DFT results

At the vdW-DF3-opt2 level, brownmillerite-type dicalcium ferrite shows an elastic constant C33 of 199 GPa, an elastic constant C44 of 59.6 GPa and an elastic constant C66 of 57.2 GPa.
At the MS2 level, alpha-BeH2 (Ibam) shows an elastic constant C33 of 96.0 GPa, an elastic constant C44 of 33.8 GPa and an elastic constant C66 of 25.3 GPa.